DFT results

At the RPBE ΔSCF on r2SCAN+rVV10 geometries level, a surface Al atom (bonded to 7 Al, and to Cl of the adsorbate; 0.3 Å above the adsorbate-free surface's top heavy atom; one of 2 alike) beside intact adsorbed Si2Cl6 on pristine Al(111) (θ = 0.91 nm⁻²) (remark: its lab check passed, but had no case like this; partly dissociated, with a bond stretched by over 18%; at best metastable, as a reacted form is lower) shows a BE(Al 2p3/2) relative to the Fermi edge with single-line experimental calibration of 73.09 eV and a binding energy offset of the aluminum 2p3/2 photoemission peak from the substrate's own peak of 0.45 eV.